DFT results

DFT (PBEsol) run on Zn5S4Se in R3m finished: ΔHf = -0.78 eV per atom
SCAN run on Sr2TiSnO6 in P4/mbm, #127 (remark: doubtful: it includes the strain energy of another functional's geometry) finished: ΔHf = -3.02 eV per atom
revTPSS run on TiVO4 in Cm, #8 (remark: doubtful: it includes the strain energy of another functional's geometry) finished: ΔHf = -2.65 eV per atom
SCAN run on titanium monoarsenide (TiAs) in F-43m, #216 (remark: doubtful: it includes the strain energy of another functional's geometry) finished: ΔHf = -0.38 eV per atom; vs observed: TiAs (P63/mmc): formation enthalpy -35.8 kcal/mol (298 K)
vdW-DF-C09 run on TaNbN2 in P-6m2 finished: ΔHf = -1.62 eV per atom
optB88-vdW run on ordered AsTa0.5Nb0.5O4 in Pm, #6 (remark: doubtful: it includes the strain energy of another functional's geometry) finished: ΔHf = -2.18 eV per atom
revTPSS run on Hf2ZrNbO8 in Pmm2, #25 (remark: doubtful: it includes the strain energy of another functional's geometry) finished: ΔHf = -3.16 eV per atom
DFT (PBE) run on InGaO3 in R32, #155 finished: ΔHf = -1.65 eV per atom
TPSS run on alpha-trisilicon tetranitride (remark: doubtful: it includes the strain energy of another functional's geometry) finished: ΔHf = -1.17 eV per atom; vs observed: formation enthalpy -850.9 kJ/mol (α)
DFT (PBE) run on HfZrTi2N4 in Pmm2 (remark: doubtful: it includes the strain energy of another functional's geometry) finished: ΔHf = -1.62 eV per atom
DFT-LDA run on LaMgSi in I4_1md, #109 finished: ΔHf = -0.43 eV per atom
LAK run on Na2PbGeS4 in C2/m, #12 (remark: doubtful: it includes the strain energy of another functional's geometry) finished: ΔHf = -0.74 eV per atom
DFT (PBEsol) run on Ga5AlP6 in P3m1, #156 finished: ΔHf = -0.42 eV per atom
r2SCAN meta-GGA run on CuInSnO4 in Pmc2_1, #26 finished: ΔHf = -1.35 eV per atom
DFT (PBEsol) run on ZrIrSi in Pnma, #62 finished: ΔHf = -1.18 eV per atom
DFT (PBE) run on Li2MnGe2 in Imma, #74 finished: ΔHf = -0.10 eV per atom
DFT (PBE) run on ordered K0.5Li0.5S in P3m1, #156 finished: ΔHf = -0.83 eV per atom
rev-vdW-DF2 run on Li2AgSn in F-43m, #216 finished: ΔHf = -0.36 eV per atom
PBE+U run on Ag6Cr2MnF18 in P-3m1, #164 finished: ΔHf = -2.05 eV per atom
PET-OMAD-S (machine-learned potential) run on ordered Mg0.25Hg0.75S0.5Se0.5 in Cm, #8 finished: ΔHf = -0.45 eV per atom
PET-OMat-S (machine-learned potential) run on TaVN2 in Pmm2, #25 finished: ΔHf = -1.17 eV per atom
r2SCAN meta-GGA run on CdZn2O3 in P63mc finished: ΔHf = -1.44 eV per atom
MACE-MPA-0 (machine-learned potential) run on SrGe2 in I4/mmm finished: ΔHf = -0.20 eV per atom
DFT (PBE) run on ordered Al0.5In1.5O3 in R3, #146 (remark: doubtful: it includes the strain energy of another functional's geometry) finished: ΔHf = -1.84 eV per atom
DFT (PBE) run on GeVCSn in Pmm2, #25 finished: ΔHf = 0.53 eV per atom
DFT (PBE) run on YAl3N4 in Pm, #6 finished: ΔHf = -1.32 eV per atom
DFT-LDA run on ordered Ta0.5Nb0.5WS4 in Cmmm, #65 finished: ΔHf = -0.85 eV per atom
DFT (PBE) run on TiCoZn2 in Fm-3m, #225 finished: ΔHf = -0.12 eV per atom
PET-OMAD-S (machine-learned potential) run on PtSSe in P-1, #2, ordered P-1 structure with 62% unlike-atom pairs (remark: doubtful: it includes the strain energy of another functional's geometry) finished: ΔHf = -0.41 eV per atom
r2SCAN meta-GGA run on LiAgIn2Te4 in I-4, #82 (remark: doubtful: it includes the strain energy of another functional's geometry) finished: ΔHf = -0.58 eV per atom
DFT (PBE) run on PbGe7 in Pmm2 finished: ΔHf = 0.12 eV per atom
PET-MAD-S 1.6 (machine-learned potential) run on Mg4TiN4 in P-43m, #215 finished: ΔHf = -0.80 eV per atom